Calculated properties

Task: estimate the DD-PBE0 on HSE06 geometries result for a Si–B defect pair (Si<sub>i</sub>–B<sub>Si</sub>) in diamond cubic Si (Fd-3m, no. 227) (charge 0, spin 1/2, about Cs symmetry, nucleus: Si with 4 Si at 2.32 to 2.38 Å, 4.58 Å from the atom with the most spin) (remark: this charge is never the stable one).
Answer: net spin on the atom (in its Voronoi cell) 0.035 electrons